{"compound": "the gas-phase dissociation GaCl(NH2)2 → Ga(NH2)2 + Cl", "method": "B2GP-PLYP-D3(BJ)//ωB97X-D3(BJ)", "remark": "not checked against measurements", "bond dissociation energy at 0 K [eV]": 4.55}
{"compound": "Σ11 (110) twist grain boundary in bcc W", "method": "PBEsol + spin-orbit coupling + Landauer transport", "remark": "the same calculation in r2SCAN missed its lab check", "specific resistance [fΩ m²]": 2.07, "mean electron reflection probability [%]": 60.9, "Landauer conductance per area [×10¹⁵ S/m²]": 0.2935}
{"compound": "α-cristobalite SiO₂(101) surface with a single-silanol density of 4.9 nm⁻²", "system": "reaction Al-O-H* + HfCl4 → Al-O-HfCl3* + HCl (next cycle's ligand exchange; following O-H* + AlMe3 → O-AlMe2* + CH4 and then O-AlMe2* + H2O → O-AlMe(OH)* + CH4 and then O-AlMe(OH)* + H2O → O-Al(OH)2* + CH4; the grafted Al is bonded to one O and one OH of the surface), 1.63 nm² surface cell", "method": "ωB97M-V//r2SCAN+rVV10", "remark": "not checked against measurements", "adsorption energy before reaction (negative if bound) [eV]": -1.83, "reaction energy (from the separated reactants to the separated products) [eV]": -0.49, "reaction energy (from the separated reactants to the separated products, at the best site found) [eV]": -0.70, "reaction energy (from the separated reactants to the adsorbed products, before desorption) [eV]": -0.81, "desorption energy of the gaseous product [eV]": 0.32}
{"compound": "monoclinic HfO2", "space_group": "P21/c", "system": "Cu on Hf's site, net spin 1 μB at charge 0 and 2 μB at charge -1, in a metastable form at charge -1", "method": "DD-r2SCAN", "remark": "the same atoms are lower as another defect", "mass-weighted displacement ΔQ between the charge states (0/-1) [amu^½ Å]": 2.28, "largest displacement of an atom between the charge states (0/-1) [Å]": 0.16}
{"compound": "β-gallium oxide", "system": "Fe at an interstitial site (Feᵢ), defect conc. 1E20/cm3, q = +1, 3 unpaired e⁻, excl. free-carrier scattering", "method": "PBEsol (partly with r2SCAN force constants) + T-matrix and Boltzmann transport", "remark": "the same calculation in r2SCAN missed its lab check on dopants that give free carriers; the defect's scattering is probably a little low; leaves out scattering by the defect's spin or reorientation; rough, as an atom is too loosely held to be harmonic", "mean phonon-defect scattering rate from the force-constant change alone (1.5 THz) [ns⁻¹]": 7.4, "mean phonon-defect scattering rate from the force-constant change alone (2 THz) [ns⁻¹]": 97, "mean phonon-defect scattering rate from the force-constant change alone (3 THz) [ns⁻¹]": 83, "mean phonon-defect scattering rate from the force-constant change alone (4 THz) [ns⁻¹]": 88, "mean phonon-defect scattering rate from the force-constant change alone (6 THz) [ns⁻¹]": 100}
{"compound": "amorphous oxide with a metal composition of In:Ga:Zn = 2:1:1", "system": "O atom (bonded to 1 In and 2 Ga; 2.85 Å from the defect) at an O vacancy (charge 0; the missing O was bonded to 1 In, 1 Ga and 1 Zn; nearest metals Ga at 1.4 Å, In at 1.8 Å, Zn at 2.0 Å, In at 3.6 Å and In at 3.8 Å)", "method": "HSE06 on r2SCAN geometries", "remark": "such values missed their lab check; a learned potential made the glass", "quadrupole coupling C_Q of ¹⁷O [MHz]": 5.25}
{"compound": "isolated neutral Al–Se diatomic system", "system": "lowest unrestricted SCF solution located", "method": "scalar-relativistic LDA", "remark": "unlike r2SCAN's", "net number of unpaired spins (0.3 Å apart)": 1, "net number of unpaired spins (0.35 Å apart)": 1}
{"compound": "wurtzite aluminum nitride", "space_group": "#186", "system": "vacancy–Ge complex (V_N–Ge_Al), charge +2, atom: Ge with 3 N at 1.92 to 1.93 Å, part of the defect", "method": "HSE06 ΔSCF on r2SCAN geometries", "remark": "such values missed their lab check", "core-level Ge 2p binding-energy shift (relative to Ge on Al's site at charge +1) [eV]": -0.20}
{"compound": "adsorbate-free Mo (110) facet", "system": "Cl atom (bonded to H, and to Mo of the surface) of intact adsorbed HCl, adsorbed at an areal density of 0.89/nm²", "method": "RPBE ΔSCF on r2SCAN+rVV10 geometries", "remark": "at best metastable, as a reacted form is lower", "core-level Cl 2p3/2 binding energy (from the Fermi level, calibrated to one measured line) [eV]": 200.70}
{"compound": "a Ga dangling bond (backed by three N) near the interface of Si3N4 on the polar faces of GaN", "system": "0.6 Å into the GaN from interface 1, the Ga face, (0001), of GaN against Si3N4", "method": "hybrid DFT (HSE06)", "remark": "one site in one model; this method failed its lab check on Si and SiC", "vertical level above valence band of GaN (charge +1 to 0) [eV]": 3.64, "relaxation energy after the vertical transition (charge +1 to 0) [eV]": 1.08, "vertical level above valence band of GaN (charge 0 to +1) [eV]": 1.43, "relaxation energy after the vertical transition (charge 0 to +1) [eV]": 1.13, "mass-weighted displacement ΔQ between the charge states (+1/0) [amu^½ Å]": 4.0}
{"compound": "decomposition of surface-bound Ni(PF₃) to Ni* and PF₃* on Al/Ni-terminated NiAl (110)", "method": "RPBE//rev-vdW-DF2", "remark": "this method puts whole depositions too far uphill", "reaction energy (each species adsorbed separately) [eV]": 0.50}
{"compound": "c-boron nitride", "system": "F-for-N substitution (F_N), neutral charge state", "method": "PBEsol (partly with r2SCAN force constants) + T-matrix and Boltzmann transport", "remark": "the same calculation in r2SCAN missed its lab check; from a small supercell, whose images affect the defect strongly; rough, as a distortion around the defect is nearly unstable", "threshold defect concentration (lowering the lattice thermal conductivity at 300 K by 10%) [cm⁻³]": 5e+18, "threshold defect concentration (lowering the lattice thermal conductivity at 300 K by 50%) [cm⁻³]": 7.6e+19}
{"compound": "gas-phase reaction Al(CH3CH(CH3)O)(N(CH3)2)2 → AlH(CH3CH(CH3)O)(N(CH3)2) + CH3NCH2", "method": "ωB97M(2)//PBE0-D3(BJ)", "remark": "not checked against measurements", "reaction enthalpy at 298 K [kJ/mol]": 162.0}
{"compound": "Σ33 (554)[1-10] STGB in FCC Al", "method": "DFT (r2SCAN)", "remark": "not checked against measurements", "work of separation [J/m²]": 1.49}
{"compound": "the gas-phase dissociative electron attachment e⁻ + ZnEt(NH2) → ZnEt + NH2⁻", "method": "ωB97M-V//ωB97X-D3(BJ)", "remark": "not checked against measurements", "thermochemical threshold energy at 0 K [eV]": 2.92}
{"compound": "Sc3MgRu2", "space_group": "P4/mmm", "system": "r2SCAN structure", "method": "DFT (r2SCAN)", "product ρλ of resistivity and mean free path (constant mean free path, along a) [×10⁻¹⁶ Ω m²]": 12.8, "product ρλ of resistivity and mean free path (constant mean free path, along c) [×10⁻¹⁶ Ω m²]": 11.3, "product ρλ of resistivity and mean free path (constant mean free path, from the conductivity's mean over directions) [×10⁻¹⁶ Ω m²]": 12.3}
{"compound": "amorphous InGaZnO4 (cooled at 270 K/ps)", "system": "24 In atoms, defect-free, quenched sample 7", "method": "DFT (r2SCAN)", "remark": "such values missed their lab check, which had only other elements; a learned potential made the glass", "mean size of the quadrupole coupling C_Q of ¹¹⁵In (over all) [MHz]": 206, "mean size of the quadrupole coupling C_Q of ¹¹⁵In (over the 9 bonded to 5 O) [MHz]": 229, "mean size of the quadrupole coupling C_Q of ¹¹⁵In (over the 13 bonded to 6 O) [MHz]": 191}
{"compound": "Th at the Σ5 (310)[001] symmetric tilt grain boundary in fcc Ir", "system": "one solute atom per 0.94 nm²", "method": "RPBE", "remark": "the same calculation in r2SCAN missed its lab check", "segregation energy from a substitutional site in bulk Ir (negative if bound) (most stable site) [eV]": -3.61}
{"compound": "oxidative addition of HI to Ir(acac)(CO)₂ to form IrH(acac)I(CO)₂ in the gas phase", "system": "acac: acetylacetonate", "method": "ωB97X-D3(BJ)", "remark": "the path may end in a higher isomer of the product", "I-H distance (broken bond, in the product) [Å]": 4.31, "I-H Mayer bond order (broken bond, in the product)": 0.14, "Ir-I distance (new bond in the product) [Å]": 2.72, "Ir-I Mayer bond order (new bond in the product)": 0.60, "Ir-H distance (new bond in the product) [Å]": 1.59, "Ir-H Mayer bond order (new bond in the product)": 0.79}
{"compound": "O interstitial at a (101) twin boundary in C54-phase TiSi₂", "system": "areal solute density 1.24 atoms/nm², lattice parameters ordered a < b < c", "method": "PBEsol + Landauer transport", "remark": "the same calculation in r2SCAN missed its lab check on pure metals' clean boundaries; may not be converged", "specific resistance added to the clean boundary's [fΩ m²]": 0.133, "specific resistance [fΩ m²]": 1.10, "mean electron reflection probability [%]": 41.5, "Landauer conductance per area [×10¹⁵ S/m²]": 0.3762}
{"compound": "clean Si(001)-2×1, with its top layer of As", "system": "reaction Bi (adatom) + As (top layer) → Bi (top layer) + As (adatom) (an adatom's exchange into the top layer), 2.36 nm² cell", "method": "HSE06-D3(BJ)//r2SCAN+rVV10", "remark": "not checked against measurements; its electronic state is in doubt", "activation barrier [eV]": 1.73, "reverse barrier [eV]": 1.06}
{"compound": "amorphous In-Ga-Zn oxide (In:Ga:Zn = 3:2:1)", "system": "Zn atom (bonded to 4 O; 3.11 Å from the defect) at interstitial H (charge -1; as H on metal; nearest metals Zn at 1.8 Å, In at 1.9 Å, Ga at 2.9 Å, Zn at 3.1 Å and In at 3.1 Å)", "method": "DFT (r2SCAN)", "remark": "not checked against measurements; a learned potential made the glass; usually not the lowest form at this charge; without the cell's charged background, about 0.2 eV higher per unit of positive charge; with the core hole its sign may differ", "initial-state Zn 1s binding-energy shift (relative to its element's mean in the defect-free film) [eV]": -0.30, "initial-state Zn 1s binding-energy shift (relative to the same atom without the defect) [eV]": 0.27}
{"compound": "SrGeO₃ (perovskite)", "system": "stress-free, space group Pm-3m, pseudocubic axes a ≤ b ≤ c", "method": "r2SCAN+rVV10", "remark": "this method missed its lab check; its symmetry isn't settled", "soft-mode frequency along a [cm-1]": 183, "soft-mode frequency along b [cm-1]": 183, "soft-mode frequency along c [cm-1]": 183}
{"compound": "amorphous Si3N4 with 4.3 NH2 and 4.3 NH per nm²", "system": "reaction Ru(dmbd)(CO)3 → RuC9H10O3(NH2)* (in which the surface's Si-N bond parts, with what it took from the surface in brackets; Ru(dmbd)(CO)3 = tricarbonyl(2,3-dimethylbutadiene)ruthenium) at a full inhibitor layer of acetylacetone (enol) (bound by Hacac + NH2* → C5H7O2* + NH3; 3.4 per nm²), less one molecule per cell,, 1.16 nm² cell, gas at 10 Pa", "method": "transition-state theory on ωB97M-V//r2SCAN+rVV10", "remark": "not checked against measurements; its edge-sharing tetrahedra may be unusually reactive; one patch of a glass that a learned potential made; the product can fall back, so it assumes a further step that takes 1 s; the slab has a lower form; with estimated vibrations", "log10 of the net rate per site in s⁻¹, ignoring competing reactions (150 °C)": -23.3, "log10 of the net rate per site in s⁻¹, ignoring competing reactions (250 °C)": -22.0, "log10 of the net rate per site in s⁻¹, ignoring competing reactions (350 °C)": -21.0}